Computed values

ZnAlAsSe (No. 31) was studied in HSE06, where its total magnetic moment per atom equals 0.00 Bohr magnetons per atom. Within r2SCAN, LaScGe₂O₇ (No. 5) is found to have a modulus of rigidity of 50 GPa and a Young's modulus of 131 GPa. silver ditungstate (Ag₂W₂O₇) (No. 2) was studied in HSE06, where its enthalpy of formation equals -1.59 eV per atom. Within r²SCAN+U, BaMn₆O₁₂ (No. 12) is found to have a modulus of rigidity of 47 GPa and a Young's modulus of 128 GPa. Within phonons alone in PBEsol, with the spins held in order, at 300 K, ScFe₁₀Si₂ (No. 71) is found to have an electron mean free path due to electron-phonon scattering at 300 K of 3.7 nm and a phonon-limited electrical resistivity at 300 K of 53.95 uOhm cm. Zn₄OTe₃ (No. 215) was studied in r2SCAN, where its bulk modulus equals 62 GPa. Within r2SCAN, Li₂PdO₃(001) surface (No. 12) is found to have an IP of 3.83 eV. Within r2SCAN, a (21̄1̄3)-oriented surface of keithconnite (Pd₂₀Te₇) is found to have a surface energy of 0.92 J m⁻². Within r²SCAN+rVV10, Sr₂SnBi₂ (No. 127) is found to have a total magnetic moment per atom of 0.00 Bohr magnetons per atom. Within HSE06, CaSeO4 (I41/a) is found to have a calculated band-gap energy of 5.82 eV. Al₄Sb₃As (No. 121) (temperature: 300) was studied in Boltzmann equation in the hybrid HSE06, where its direction-averaged lattice thermal conductivity κ_lat at 300 K from the HSE06 phonon BTE equals 40.68 W/(m K), its lowest directional lattice thermal conductivity at 300 K from the Boltzmann transport equation with HSE06 equals 37.64 W/(m K), its lattice thermal conductivity anisotropy ratio κ_max/κ_min at 300 K (BTE, HSE06) equals 1.12, its mean relative phonon linewidth at 300 K (BTE, HSE06) equals 0.20 % and its relative coherence contribution to the lattice thermal conductivity at 300 K (BTE, HSE06) equals 0.00 %. Within HSE06, CuAu-I ordered InGaAs₂ is found to have a total magnetic moment per atom of 0.00 Bohr magnetons per atom. Within an optimally tuned hybrid (PBE-based), CBTSe (BaCu₂SnSe₄) (No. 152) is found to have a tuned amount of Fock exchange in the short range of 33.5 % and a spread of the WF selected for tuning of 2.59 Å². Within r²SCAN+rVV10, BiTeSe₃(311̄) surface (No. 11) (remark: perhaps lowered by a distortion) is found to have a surface energy of 0.22 J m⁻². calcium scandate (CaSc₂O₄) (No. 227) was studied in HSE06, where its lattice thermal conductivity along the most conductive direction at 300 K from the Boltzmann transport equation with HSE06 equals 14.18 W/(m K). Within r2SCAN, AgCd₃InS₅(012̄) surface (No. 1) (remark: perhaps lowered by a distortion) is found to have a surface energy of 0.41 J m⁻². Within r2SCAN, δ-titanium nitride is found to have a difference in %R between polarizations (λ = 633 nm) of 0 points, an average interband ε_2 from 800 to 2500 nm of 8.3, a spectrally averaged (700–1350 nm) volume-normalised absorption of a small nanosphere in water of 1.41 μm² per μm³ and a spectrally averaged (400–700 nm) volume-normalised absorption of a small nanosphere in water of 44.8 μm² per μm³. AcHg₆ (No. 123) was studied in r²SCAN, with independent particles, where its optical constant k of the film at 193 nm equals 1.21 and its refractive index n of the film at 193 nm equals 0.93. Within an independent-particle absorption spectrum (r²SCAN+U), CuZnW₂O₈ (No. 1) is found to have a theoretical maximum solar cell efficiency for a film 100 nm thick of 11.3 %. Within r2SCAN, the (20-1) surface of Fe13Ge2 (C2/m) is found to have a work function of 4.33 eV. double perovskite barium lutetium tantalate was studied in HSE06, where its volume per atom equals 14.7 Å³ per atom. Sr5Nb3O13 (P63/m) was studied in r2SCAN (remark: without LO-TO splitting), where its highest-frequency Γ mode without LO–TO splitting equals 855 cm^-1. Within AMSET without the carriers' screening of phonons (r²SCAN's bands fitted to HSE06's, with spin-orbit coupling), Cu₂ZnSiSe₂S₂ (No. 5) is found to have an AMSET-calculated electron mobility μ_e at 600 K of 138 cm² V⁻¹ s⁻¹, an AMSET power factor at 600 K and optimal electron doping of 5.8 μW/(cm K²), a Seebeck coefficient calculated with AMSET at 600 K and an electron concentration of 10¹⁹ cm⁻³ of -193 uV/K, a maximum n-type thermoelectric figure of merit at 600 K for an assumed κ_L of 0.28, an AMSET electron mobility along the second-best axis at 600 K of 143 cm² V⁻¹ s⁻¹ and an intrinsic electron–polar-phonon scattering rate at 600 K of 53.1 per ps. Os₂NbGa (No. 225) was studied in r2SCAN, where its total magnetic moment per atom equals 0.00 Bohr magnetons per atom. The (01-15) surface of Tm3MgRh4 (R-3m) was studied in r2SCAN, where its surface energy equals 1.74 J m⁻². Within r²SCAN+rVV10, IrGa2 (Fm-3m) is found to have a ρ of 10.95 g/cm³, a signed distance to the hull of all other phases (positive above) of 92 meV per atom, a cohesive energy E_c of 4.96 eV per atom and a density of states at the Fermi level of 0.41 per eV per atom. Sc₅Cu₂In₄ (No. 55) was studied in r²SCAN, with independent particles, where its optical constant k of the film at 365 nm equals 2.29 and its refractive index n of the film at 365 nm equals 2.33. Within r2SCAN, CsDyS₂ (No. 194) is found to have a ρ of 5.15 g/cm³ and a signed distance to the hull of all other phases (positive above) of -141 meV per atom. Within r2SCAN, Pr₅Co₁₉B₆ (No. 191) is found to have a ρ of 8.30 g/cm³, a signed distance to the hull of all other phases (positive above) of 90 meV per atom and a density of states at the Fermi level of 0.54 per eV per atom. Within r2SCAN, NaScHfO₄ (No. 26) is found to have a modulus of rigidity of 74 GPa and a Young's modulus of 185 GPa. Mg₃ZnS₄ (No. 215) was studied in r²SCAN, of the electrons alone, at long wavelengths, where its Δn equals 0.000 and its refr. index equals 2.033. Within r2SCAN, CeRuC2 (Cmcm) is found to have a modulus of rigidity of 92 GPa and a Young's modulus of 236 GPa.